First-principles data

DFT-r2SCAN gives In2SnBr2I2 (space group C2/m) a bulk modulus of 15 GPa.
PET-OMat-S (machine-learned potential) gives Ta2Ti2GeSi (space group P4mm) a bulk modulus of 164 GPa.
DFT-PBEsol predicts that AgZn2Zr3 (space group P4/mmm) has a bulk modulus of 113 GPa.
DFT-HSE06 predicts that ZrCuIn (space group F-43m) has a bulk modulus of 106 GPa.